| Compound | System | Method | Remark | EC − EF at the interface that the polarisation points away from [eV] | Electron SBH at the interface on the head side of the polarization vector [eV] | Hole Schottky barrier height with polarization pointing away from the interface [eV] | Hole barrier height for polarization directed toward the interface [eV] |
|---|---|---|---|---|---|---|---|
| polar Pca2_1 Hf0.5Zr0.5O2(001) slab between the (110) faces of two tungsten electrodes shorted together | 8-cation-layer monodomain film, cation-ordered, biaxially strained by +1%, sharp interfaces, bcc W electrodes strained to the film lattice, P referenced to cubic fluorite | r2SCAN+rVV10 | the same calculation in HSE06 missed its lab check | 1.59 | 1.90 | 3.00 | 2.69 |
| polar Pca2_1 Hf0.5Zr0.5O2(001) slab between the (110) faces of two molybdenum electrodes shorted together | 8 cation planes thick, ordered alloy, bcc Mo strained to fit the film, abrupt single-domain model, polarization counted from cubic fluorite, with 1 O removed for each outermost cation at its top interface, polarized away from the top interface | PBEsol on r2SCAN+rVV10 geometries | the same calculation in HSE06 missed its lab check | 1.16 | 1.30 | 2.88 | 2.74 |
| P4mm PbTiO3(001) slab between two RuO2-terminated SrRuO3(001) electrodes held at the same potential | tFE = 17 cation layers, PbO-terminated, film strain εxx = εyy = -1%, cubic perovskite SrRuO3 strained to the FE lattice, sharp interfaces, single domain | RPBE on r2SCAN+rVV10 geometries | the same calculation in HSE06 missed its lab check; sensitive to spin; carriers spilled into the film in r2SCAN+rVV10, so barriers and fields reflect a pinned band edge, not the interface | 1.18 | -0.20 | 0.56 | 1.94 |
| (001)-oriented polar orthorhombic Hf0.5Zr0.5O2 (space group Pca2_1) between short-circuited titanium-terminated TiN(111) electrodes | 8 cation layers thick, ordered alloy, rock-salt TiN strained to match the film, abrupt interfaces, single domain, polarization referenced to cubic fluorite, 1/2 extra N per outermost cation at the top interface, polarization pointing away from that interface | r2SCAN+rVV10 | the same calculation in HSE06 missed its lab check; the film became distorted at an interface | 1.12 | 0.48 | 3.46 | 4.09 |
| polar Pca2_1 Hf0.5Zr0.5O2(111) slab between the (0001) faces of two ruthenium electrodes shorted together | tFE = 6 cation layers, ordered cations, hcp-Ru strained to the FE lattice, abrupt monodomain model, P vs. cubic fluorite, 1/2 extra F per outermost cation at the FE/top electrode interface, P_down state | r2SCAN+rVV10 | the same calculation in HSE06 missed its lab check | 1.76 | 2.06 | 2.85 | 2.55 |